DFT results

[r2SCAN+U] CdFeMo₂O₈ (space group P2, No. 3): min(donor d weight at VB edge, acceptor d weight at CB edge) = 66 %